DFT results

When CaSnPb2 (P4/mmm, tetragonal) is calculated with LAK (remark: doubtful: it includes the strain energy of another functional's geometry), the formation energy from the elements is -0.24 eV/atom.
We ran SevenNet-l3i5+D3(BJ) (machine-learned potential) on ScAgSe2 (R3m, rhombohedral) and found that its formation energy from the elements is -1.09 eV/atom.
When ZrNbN2 (P4/mmm, tetragonal) is calculated with WC, the formation energy from the elements is -1.55 eV/atom.
We ran GGA-PBEsol on In3AlP2As2 (Cm, monoclinic) and found that its formation energy from the elements is -0.26 eV/atom.
When ZrNb4C2N3 (R-3m, rhombohedral) is calculated with PET-MAD-S 1.6 (machine-learned potential), the formation energy from the elements is -1.05 eV/atom.
We ran GGA-PBEsol on Zn2InAlO5 (P63/mmc, hexagonal) and found that its formation energy from the elements is -1.99 eV/atom.
When PdPtSbP (P3m1) is calculated with GGA-PBEsol, the formation energy from the elements is -0.31 eV/atom.
We ran SevenNet-l3i5 (machine-learned potential) on Cs2PtAuF6 (Fm-3m, cubic) and found that its formation energy from the elements is -1.78 eV/atom.
We ran PET-MAD-S 1.6 (machine-learned potential) on NbMoN2 (P-3m1, trigonal) and found that its formation energy from the elements is -0.78 eV/atom.
When ScIn2Al3N6 (P3m1) is calculated with r²SCAN, the formation energy from the elements is -1.05 eV/atom.
We ran SevenNet-l3i5 (machine-learned potential) on SiC (P-6m2, hexagonal) and found that its formation energy from the elements is 0.96 eV/atom. Experimentally, SiC (phase not stated) has a formation enthalpy of -65.3 kJ/mol (298 K, marked uncertain).
When CuAlTi2O6 (R3, rhombohedral) is calculated with r²SCAN, the formation energy from the elements is -2.82 eV/atom.
When CaSrNb2O6 (P4/mmm) is calculated with GGA-PBE (remark: doubtful: it includes the strain energy of another functional's geometry), the formation energy from the elements is -2.75 eV/atom.
We ran GGA-PBEsol on B32 LiZn and found that its formation energy from the elements is -0.20 eV/atom.
We ran GGA-PBEsol on Ag4VO4 (I-4) and found that its formation energy from the elements is -0.96 eV/atom.
When In2AsSb (R3m, rhombohedral) is calculated with TPSS (remark: doubtful: it includes the strain energy of another functional's geometry), the formation energy from the elements is -0.11 eV/atom.
When HgS (P63mc, hexagonal) is calculated with PBEsol+D3(BJ) (remark: doubtful: it includes the strain energy of another functional's geometry), the formation energy from the elements is -0.19 eV/atom. Measurements on HgS (P3121) find a formation enthalpy of -58.2 kJ/mol (298 K, red form).
When CrFe2B3 (Amm2, orthorhombic) is calculated with GGA-PBEsol, the formation energy from the elements is -0.47 eV/atom.
When In5AlAs2Sb4 (P3m1, trigonal) is calculated with PET-OMAD-S (machine-learned potential), the formation energy from the elements is -0.10 eV/atom.
When EuAgCu5 (Pnma, orthorhombic) is calculated with PBE+U, the formation energy from the elements is -0.07 eV/atom.
When ZnCu2P2 (I4/mmm, tetragonal) is calculated with GGA-PBEsol, the formation energy from the elements is 0.06 eV/atom.
When Sn3Si4Ge7 (R3m) (R3m order with 29% unlike pairs) is calculated with r2SCAN+rVV10 (remark: doubtful: it includes the strain energy of another functional's geometry), the formation energy from the elements is 0.09 eV/atom.
When VTaCSi (R3m, rhombohedral) is calculated with GGA-PBEsol, the formation energy from the elements is -0.47 eV/atom.
When ZnIn2SnO6 (P-6m2) is calculated with r²SCAN (remark: doubtful: it includes the strain energy of another functional's geometry), the formation energy from the elements is -1.61 eV/atom.
When a 2D sheet of WNbSSe3 is calculated with PET-OMat-S (machine-learned potential), the formation energy from the elements is -0.77 eV/atom.
When BaSrRuTiO6 (P4/nmm, tetragonal) is calculated with DFT-LDA (remark: doubtful: it includes the strain energy of another functional's geometry), the formation energy from the elements is -2.86 eV/atom.
When FeIn2 (Fmmm) is calculated with GGA-PBE, the formation energy from the elements is 0.11 eV/atom.
When Ni6SbTe2 (I4mm, tetragonal) is calculated with MACE-MPA-0 (machine-learned potential), the formation energy from the elements is -0.18 eV/atom.
When GaB2N2P (Amm2) is calculated with DFT-LDA (remark: doubtful: it includes the strain energy of another functional's geometry), the formation energy from the elements is -0.37 eV/atom.
When Zn4SSe3 (Pmm2, orthorhombic) is calculated with r²SCAN (remark: doubtful: it includes the strain energy of another functional's geometry), the formation energy from the elements is -0.50 eV/atom.
When La3FeAl2O9 (P4/mmm, tetragonal) is calculated with GGA-PBE, the formation energy from the elements is -2.99 eV/atom.
When AlN (P63/mmc, hexagonal) (NiAs-type before relaxation) is calculated with r²SCAN, the formation energy from the elements is -1.26 eV/atom. Experimentally, AlN (P63mc) has a formation enthalpy of -80 kcal/mol (291 K).